{"compound": "CoRu2Sb", "space_group": "#225", "system": "(111) plane strained biaxially by +3%", "method": "HSE06 hybrid DFT", "calculated energy band gap [eV]": 0.00}
{"compound": "PdZrF6", "space_group": "#148", "system": "under 3 GPa", "method": "PET-MAD-S 1.6 (machine-learned potential)", "atomic volume [Å^3/atom]": 13.4}